{"compound": "delta-TiH2", "space_group": "Fm-3m", "system": "+1% uniaxial strain along [110]", "method": "r²SCAN", "remark": "doubtful: the cells may differ in a second way, such as a distortion that only some of them made, so their differences needn't come from the stated change; without LO-TO splitting", "highest optical phonon frequency at Γ [cm-1]": 1399}
{"compound": "CrPt4Ag3", "space_group": "I4/mmm", "method": "MACE-MPA-0 (machine-learned potential)", "remark": "without LO-TO splitting", "highest optical phonon frequency at Γ [cm-1]": 200}
{"compound": "Na₄UO₅", "space_group": "I4/m", "method": "PBEsol", "remark": "without LO-TO splitting", "highest optical phonon frequency at Γ [cm-1]": 668}
{"compound": "MnCoLiAu₆", "space_group": "Cm", "method": "SevenNet-0 (machine-learned potential)", "remark": "without LO-TO splitting", "highest optical phonon frequency at Γ [cm-1]": 404}
{"compound": "CaWF6", "space_group": "Fm-3m", "method": "PET-OMat-S (machine-learned potential)", "remark": "without LO-TO splitting", "highest optical phonon frequency at Γ [cm-1]": 626}
{"compound": "Cs₂CuAuC₄", "space_group": "P4/mmm", "method": "BEEF-vdW", "remark": "without LO-TO splitting", "highest optical phonon frequency at Γ [cm-1]": 1961}
{"compound": "CaIn₂BaCl₆", "space_group": "R3", "method": "PET-OMAD-S (machine-learned potential)", "remark": "without LO-TO splitting", "highest optical phonon frequency at Γ [cm-1]": 229}
{"compound": "La₃RuPb", "space_group": "Pm3̄m", "method": "PBEsol", "remark": "without LO-TO splitting", "highest optical phonon frequency at Γ [cm-1]": 128}
{"compound": "NbNi₂Pt₃Al₂", "space_group": "P3m1", "method": "PET-OMat-S (machine-learned potential)", "remark": "without LO-TO splitting", "highest optical phonon frequency at Γ [cm-1]": 343}
{"compound": "Rb₂K₂ZnP₂", "space_group": "R3̄m", "method": "PBEsol", "remark": "without LO-TO splitting", "highest optical phonon frequency at Γ [cm-1]": 408}
{"compound": "Ti₂CuAl", "space_group": "P2₁/m", "method": "PET-MAD-S 1.6 (machine-learned potential)", "remark": "without LO-TO splitting", "highest optical phonon frequency at Γ [cm-1]": 338}
{"compound": "Al₂PAs", "space_group": "P4̄m2", "system": "keeping the Ga₂PAs lattice", "method": "GFN1-xTB (tight binding)", "remark": "without LO-TO splitting", "highest optical phonon frequency at Γ [cm-1]": 365}
{"compound": "Mn₂Co₂Ni₃", "space_group": "Cmmm", "method": "SevenNet-0 (machine-learned potential)", "remark": "not the ground state; without LO-TO splitting", "highest optical phonon frequency at Γ [cm-1]": 325}
{"compound": "PdFe2B", "space_group": "Cmcm", "method": "PET-OMat-S (machine-learned potential)", "remark": "without LO-TO splitting", "highest optical phonon frequency at Γ [cm-1]": 512}
{"compound": "RbCN", "space_group": "Pmmn", "method": "PBEsol", "remark": "without LO-TO splitting", "highest optical phonon frequency at Γ [cm-1]": 2114}
{"compound": "Ag₅F₄I", "space_group": "I4/m", "method": "PET-MAD-S 1.6 (machine-learned potential)", "remark": "without LO-TO splitting", "highest optical phonon frequency at Γ [cm-1]": 305}